First-principles data

Compound & Case & Theory & Remark & Quadrupole coupling C_Q of ⁶⁷Zn [MHz] \\
\hline
a-InGaZnO$_4$ obtained at a quenching rate of 270 K ps⁻¹ & Zn atom (bonded to 4 O; 3.85 Å from the defect) at an O vacancy (charge +2; the missing O was bonded to 1 In and 2 Zn; nearest metals Zn at 2.6 Å, Zn at 2.7 Å, In at 3.1 Å, Zn at 3.5 Å and Ga at 3.6 Å) & LAK on r2SCAN geometries & such values missed their lab check; a learned potential made the glass; includes a lasting rearrangement of the glass & 24.6 \\